{"compound": "RbMgCrF6", "space_group": "P312", "system": "(11-20) surface, 10.5 Å film", "method": "r²SCAN+rVV10", "calculated VBM–CBM gap [eV]": 2.35}